Computed values

Q: What does r²SCAN give for TaNb3 (P2/m)?
A: The mean distance from the Nb site to its 8 nearest neighbours is 2.860 Å.

Task: estimate the r²SCAN result for WNb4 (C2/m).
Answer: mean distance from the Nb site to its 8 nearest neighbours 2.836 Å